DFT results

HSE03 gives Ag3Cu [P4/mmm] a density of states within about 0.2 eV of the Fermi level of 0.236 states/eV per atom and a mean Fermi velocity of 13.03 10⁵ m/s.